Si–H oxidation reaction between SiF3-H and CH3C(O)OOH in water, 1 M etchant, +3 explicit H2O, multi-step oxidation by ωB97M-V/SMD//B3LYP-D4 (remark: this method missed its lab check) -> Gibbs energy change ΔG for forming the prereaction complex from the separated reactants at 25 °C 28.7 kJ mol⁻¹, Gibbs free energy of the first transition state (Si-O bond formation and H transfer) relative to the separated reactants at 25 °C 29.2 kJ mol⁻¹, ΔGIM relative to the sum of the isolated reactants (adduct intermediate, T = 25 °C) 20.3 kJ mol⁻¹, Gibbs energy ΔG of the post-reactive complex relative to the reactants at infinite separation (25 °C) -436.8 kJ mol⁻¹
aqueous Ti-O scission with HF2⁻ as the etching species (Ti(OH)3-OTi(OH)3 cluster for TiO2), 3 additional explicit water molecules, 1 M etchant, pathway in which the metal first binds the incoming group by LC-ωPBE-D3(BJ)/SMD//B3LYP-D4 (remark: this method missed its lab check; includes the metal's uptake of water; the metal may hold too few waters; forms with a further bridge, which can be much lower, were left out) -> Gibbs energy change ΔG for forming the prereaction complex from the separated reactants at 25 °C 3.8 kJ mol⁻¹, Gibbs free energy of the first transition state (Ti-F bond formation and H transfer) relative to the separated reactants at 25 °C 18.6 kJ mol⁻¹, ΔG(INT1) at 25 °C relative to separated reactants (scissile bond intact, incoming non-water ligand coordinated to the metal) -26.7 kJ mol⁻¹, free energy of the second transition state (formation of the Ti–F bond) relative to the isolated reactants at 25 °C 2.3 kJ mol⁻¹, Gibbs energy of the 2nd intermediate with respect to the infinitely separated reactants at 25 °C (bond retained, new group other than water coordinated to the metal) -47.4 kJ mol⁻¹, ΔG(TS3, H transfer) vs. separated reactants at 25 °C -3.1 kJ mol⁻¹
the aqueous cleavage of the Si-O bond of Si(CH3)(OH)2-OSiH3 (a cluster model of a low-k organosilicate) by water (helped by HF), 3 further explicit waters, etchant at 1 mol/L, direct path with no adduct by PBE0-D3(BJ)/SMD//B3LYP-D4 (remark: this method missed its lab check) -> Gibbs energy change ΔG for forming the prereaction complex from the separated reactants at 25 °C 14.0 kJ mol⁻¹, ΔGTS vs. isolated reactants (Si–O formation + Si–O scission + 5 H transfers, T = 25 °C) 92.9 kJ mol⁻¹, Gibbs energy ΔG of the post-reactive complex relative to the reactants at infinite separation (25 °C) 35.6 kJ mol⁻¹
aqueous cleavage of the Si-H bond of Si-H on the dimer of a nine-atom cage cut from Si(100) and capped with H (a cluster model of silicon) by water, +3 explicit H2O, pure H2O, associative by LC-ωPBE-D3(BJ)/SMD//B3LYP-D4 (remark: this method missed its lab check) -> Gibbs energy change ΔG for forming the prereaction complex from the separated reactants at 25 °C 19.8 kJ mol⁻¹, ΔGIM relative to the sum of the isolated reactants (adduct intermediate, T = 25 °C) 123.1 kJ mol⁻¹, ΔG(separated reactants → TS2) at 25 °C (2 H transfers with Si–H bond breaking) 140.4 kJ mol⁻¹, Gibbs energy ΔG of the post-reactive complex relative to the reactants at infinite separation (25 °C) -18.3 kJ mol⁻¹
cleavage of the SiF-Si bond beneath the dimer of the H-capped Si9 cage model of Si(100) by HF2⁻ in water, 3 additional explicit water molecules, 1 M etchant, associative mechanism by ωB97M-V/C-PCM//B3LYP-D4 (remark: this method missed its lab check) -> Gibbs energy change ΔG for forming the prereaction complex from the separated reactants at 25 °C 33.2 kJ mol⁻¹, ΔG‡(TS1) vs. separated reactants (Si–F formation, 25 °C) 44.4 kJ mol⁻¹, relative Gibbs energy of intermediate 1 (adduct, 25 °C, separated reactants = 0) 34.0 kJ mol⁻¹, Gibbs energy of the 2nd intermediate with respect to the infinitely separated reactants at 25 °C (bond ruptured, new group attached to the centre) 62.9 kJ mol⁻¹, Gibbs free energy of intermediate 3 (bond cleaved, new group on the central atom) relative to the separated reactants at 25 °C 53.3 kJ mol⁻¹, Gibbs energy ΔG of the post-reactive complex relative to the reactants at infinite separation (25 °C) -100.6 kJ mol⁻¹
the aqueous cleavage of the Si-Si bond of Si(OH)3-SiH3 (a cluster model of silicon) by OH⁻ with N(CH3)4⁺, 3 further explicit waters, etchant at 1 mol/L, its parts already together, associative path by r2SCAN-D4/SMD//B3LYP-D4 (remark: this method missed its lab check) -> Gibbs energy change ΔG for forming the prereaction complex from the separated reactants at 25 °C -28.6 kJ mol⁻¹, ΔG‡(TS1) vs. separated reactants (Si–O formation, 25 °C) 25.6 kJ mol⁻¹, relative Gibbs energy of intermediate 1 (adduct, 25 °C, separated reactants = 0) 9.8 kJ mol⁻¹, ΔG(separated reactants → TS2) for Si–Si bond cleavage at 25 °C 10.8 kJ mol⁻¹, Gibbs energy of the 2nd intermediate with respect to the infinitely separated reactants at 25 °C (bond ruptured, new group attached to the centre) -33.5 kJ mol⁻¹, ΔG(TS3, H transfer) vs. separated reactants at 25 °C -34.1 kJ mol⁻¹
aqueous reaction Si(CH3)2(OH)-OSi(OH)3 + H2O (Si–O cleavage, low-k organosilicate cluster model), +3 explicit H2O, pure H2O, associative by ωB97M-V/C-PCM//B3LYP-D4 (remark: this method missed its lab check) -> Gibbs energy change ΔG for forming the prereaction complex from the separated reactants at 25 °C 0.9 kJ mol⁻¹, relative Gibbs energy of intermediate 1 (adduct, 25 °C, separated reactants = 0) 125.8 kJ mol⁻¹, Gibbs free energy change from the separated reactants to the second intermediate, an adduct, at 25 °C 107.7 kJ mol⁻¹, ΔG of TS3 vs. separated reactants (Si-O bond breaking, 3 H transfers, 25 °C) 139.5 kJ mol⁻¹, Gibbs energy ΔG of the post-reactive complex relative to the reactants at infinite separation (25 °C) 17.0 kJ mol⁻¹
Ge–H bond-breaking reaction between HF and the GeH(GeH3)2–H cluster model of Ge in water, with 4 extra water molecules treated explicitly, 1 mol L⁻¹ etchant, direct pathway involving no adduct by ωB97M-V/SMD//B3LYP-D4 (remark: this method missed its lab check) -> Gibbs energy change ΔG for forming the prereaction complex from the separated reactants at 25 °C 26.2 kJ mol⁻¹, free energy change at 25 °C from the separate reactants to the transition state for Ge-F bond making, Ge-H bond breaking and 5 H transfers 142.8 kJ mol⁻¹, Gibbs energy ΔG of the post-reactive complex relative to the reactants at infinite separation (25 °C) 21.4 kJ mol⁻¹
reaction of Si(OH)3-OPO(OH)2 (phosphosilicate glass model cluster) with OH⁻ in water to break the Si–O bond, 3 additional explicit water molecules, 1 M etchant, associative mechanism by ωB97M-V/C-PCM//B3LYP-D4 (remark: this method missed its lab check) -> Gibbs energy change ΔG for forming the prereaction complex from the separated reactants at 25 °C -97.8 kJ mol⁻¹, Gibbs free energy of the first transition state (Si-O bond formation and H transfer) relative to the separated reactants at 25 °C -52.7 kJ mol⁻¹, ΔGIM relative to the sum of the isolated reactants (adduct intermediate, T = 25 °C) -60.9 kJ mol⁻¹, Gibbs free energy change ΔG on going from the separated reactants to the second TS (Si–O scission) at 25 °C -58.8 kJ mol⁻¹, Gibbs energy ΔG of the post-reactive complex relative to the reactants at infinite separation (25 °C) -87.2 kJ mol⁻¹
splitting of the Si–N linkage of Si(OSiH3)2(NH2)-NHSiH3 (a molecular model of silicon oxynitride) by a molecule of H3PO4 in aqueous media, 3 additional explicit water molecules, 1 M etchant, associative mechanism by LC-ωPBE-D3(BJ)/SMD//B3LYP-D4 (remark: this method missed its lab check) -> Gibbs energy change ΔG for forming the prereaction complex from the separated reactants at 25 °C 3.7 kJ mol⁻¹, ΔG‡(TS1) vs. separated reactants (Si–O formation, 25 °C) 22.5 kJ mol⁻¹, relative Gibbs energy of intermediate 1 (adduct, 25 °C, separated reactants = 0) -12.2 kJ mol⁻¹, TS2 free energy vs. free reactants (2 H transfers, 25 °C) 4.5 kJ mol⁻¹, Gibbs free energy change from the separated reactants to the second intermediate, an adduct, at 25 °C -23.3 kJ mol⁻¹, ΔG‡ for Si-N bond cleavage via TS3 measured from the separated reactants at 25 °C -5.9 kJ mol⁻¹
HF-induced Si-Br cleavage in Si(SiH3)3-Br (halogen-etched Si cluster model, aqueous), 3 additional explicit water molecules, 1 M etchant, associative mechanism by ωB97M-V/SMD//B3LYP-D4 (remark: this method missed its lab check) -> Gibbs energy change ΔG for forming the prereaction complex from the separated reactants at 25 °C 28.4 kJ mol⁻¹, ΔG(separated reactants → TS1) for Si-F formation with 2 H transfers at 25 °C 32.2 kJ mol⁻¹, ΔGIM relative to the sum of the isolated reactants (adduct intermediate, T = 25 °C) -2.8 kJ mol⁻¹, Gibbs energy ΔG of the post-reactive complex relative to the reactants at infinite separation (25 °C) -11.1 kJ mol⁻¹
Si(OH)2O(SiH2O)2 ring + OH⁻ reaction (aqueous, Si-O cleavage at Si(OH)2-O, strained SiO2 cluster model), 3 additional explicit water molecules, 1 M etchant, associative mechanism by r2SCAN-D4/SMD//B3LYP-D4 (remark: this method missed its lab check) -> Gibbs energy change ΔG for forming the prereaction complex from the separated reactants at 25 °C -22.2 kJ mol⁻¹, ΔG(separated reactants → TS1) for Si-O formation with 2 H transfers at 25 °C 33.4 kJ mol⁻¹, ΔGIM relative to the sum of the isolated reactants (adduct intermediate, T = 25 °C) 1.2 kJ mol⁻¹, Gibbs free energy change ΔG on going from the separated reactants to the second TS (Si–O scission) at 25 °C 13.0 kJ mol⁻¹, Gibbs energy ΔG of the post-reactive complex relative to the reactants at infinite separation (25 °C) -38.7 kJ mol⁻¹
aqueous scission of the gallium–oxygen bond in Ga(OH)F(H2O)-OGa(OH)2(H2O) (a molecular model for Ga2O3) by HF in the presence of H3O⁺, reactants plus 3 explicit H2O, preformed etchant complex conc. 1 M, incoming group attaches to the metal first by ωB97M-V/SMD//B3LYP-D4 (remark: this method missed its lab check; includes the metal's uptake of water; the metal may hold too few waters; forms with a further bridge, which can be much lower, were left out) -> Gibbs energy change ΔG for forming the prereaction complex from the separated reactants at 25 °C -40.7 kJ mol⁻¹, ΔG‡(TS1) vs. separated reactants (Ga–F formation, 25 °C) -24.4 kJ mol⁻¹, ΔG(separated reactants → intermediate) at 25 °C, with the bond still intact and a new ligand other than water on the metal -76.2 kJ mol⁻¹, free energy of the second transition state (Ga–O bond breaking and hydrogen transfer) with respect to the isolated reactants at 25 °C -29.1 kJ mol⁻¹, Gibbs energy ΔG of the post-reactive complex relative to the reactants at infinite separation (25 °C) -41.4 kJ mol⁻¹
the aqueous cleavage of the In-O bond of In(OH)F(H2O)-OIn(OH)2(H2O) (a cluster model of In2O3) by acid hydrolysis with H3O⁺, 3 further explicit waters, etchant at 1 mol/L, hydrolysis by r2SCAN-D4/SMD//B3LYP-D4 (remark: this method missed its lab check; includes the metal's uptake of water; the metal may hold too few waters; forms with a further bridge, which can be much lower, were left out) -> Gibbs energy change ΔG for forming the prereaction complex from the separated reactants at 25 °C -84.4 kJ mol⁻¹, ΔGTS relative to the free reactants for In–O bond scission at 25 °C -33.0 kJ mol⁻¹, Gibbs energy ΔG of the post-reactive complex relative to the reactants at infinite separation (25 °C) -49.5 kJ mol⁻¹
the aqueous cleavage of the Si-Br bond of SiH(SiH3)2-Br (a cluster model of silicon after a halogen's etch) by water (helped by HF), 3 further explicit waters, etchant at 1 mol/L, associative path by PBE0-D3(BJ)/SMD//B3LYP-D4 (remark: this method missed its lab check) -> Gibbs energy change ΔG for forming the prereaction complex from the separated reactants at 25 °C 31.8 kJ mol⁻¹, ΔGIM relative to the sum of the isolated reactants (adduct intermediate, T = 25 °C) 24.2 kJ mol⁻¹, Gibbs free energy of TS2 (Si–Br bond cleavage with 2 H transfers) relative to the separated reactants at 25 °C 23.4 kJ mol⁻¹, Gibbs energy ΔG of the post-reactive complex relative to the reactants at infinite separation (25 °C) 4.2 kJ mol⁻¹
the aqueous cleavage of the Si-O bond of SiH-O at a corner of the cage Si4O6, whose other corners bear H (a cluster model of hydrogen silsesquioxane) by HF with H3O⁺, 3 further explicit waters, etchant at 1 mol/L, its parts already together, associative path by LC-ωPBE-D3(BJ)/SMD//B3LYP-D4 (remark: this method missed its lab check) -> Gibbs energy change ΔG for forming the prereaction complex from the separated reactants at 25 °C 35.4 kJ mol⁻¹, Gibbs free energy of the first transition state (Si-F bond formation and H transfer) relative to the separated reactants at 25 °C 46.2 kJ mol⁻¹, ΔGIM relative to the sum of the isolated reactants (adduct intermediate, T = 25 °C) 43.0 kJ mol⁻¹, Gibbs energy ΔG of the post-reactive complex relative to the reactants at infinite separation (25 °C) -47.8 kJ mol⁻¹